Calculated properties

* α-cristobalite SiO2(101) with 4.9 single silanols per nm², band of the O-H stretch of hydrogen-bonded OH bonded to Si (the higher in wavenumber of 2 such; one mode per cell) at the reacting site after the step Hf-O-H* + GaMe3 → Hf-O-GaMe2* + CH4 (earlier: HfCl4 binds at O-H and loses Cl as HCl, then H2O replaces the grafted group's Cl with OH, releasing HCl (three times)), 1.6 nm² cell: PBEsol (remark: not checked against measurements; the product may have lower forms; rough, from few k-points) infrared intensity per cell, sum of the two in-plane polarizations 1500 km/mol